According to LDA, rhombohedral InO$_3$Sc (space group R3c) has a lattice constant a of 5.363 Å, a lattice constant c of 14.30 Å, a density of 5.813 g/cm³, a mean distance to the nearest neighbour of 2.057 Å and a mean distance from In to its 6 nearest neighbours of 2.180 Å.
According to PBE, the neutral O interstitial in monoclinic Fe$_3$Ni$_2$ (space group C2/m) (30 atoms/cell) has a largest shift of a host atom of 0.159 Å.
According to LDA, the monoclinic ordered W$_{0.5}$Mo$_{0.5}$Si$_2$ (100) surface (space group C2/m) (7.8-Å-thick slab) has a mean distance to the nearest neighbour of 2.518 Å, a distance between the film's outermost nuclei of 6.267 Å and a shortest distance between two atoms of 2.504 Å.
According to PBE+D3(BJ), a 2D slab of monoclinic ordered Mg$_{0.5}$Cd$_{0.5}$Cl$_2$ (space group C2/m) (2-layer) has an electron affinity of 3.80 eV.
According to LDA, a neutral native P interstitial in tetragonal CuPSiZr (space group P4/nmm) (relative to the pure elements, supercell of 32 atoms) (remark: doubtful: it includes the strain energy of another functional's geometry) has a defect formation energy of 3.19 eV.
According to PBE+D3(BJ), O substituting for F in rutile MgF2 (space group P42/mnm) (1 in 16) has a calculated widest gap near the Fermi level of 4.381 eV and a calculated gap between filled and empty levels of 1.772 eV. As measured, undoped MgF2 (P42/mnm) has a band gap of 12.0 eV.
At the PBE level, the (0001) surface of alpha-Ga2O3 (space group R-3c) (6.7 Å film) shows an electron affinity of 4.14 eV. Measurements on Ga2O3 (β) find an electron affinity of 4 eV (bulk).
According to PBE, trigonal Fe$_2$Ni$_9$Pt (space group P-3m1) has a net moment of 0.98 μB/atom.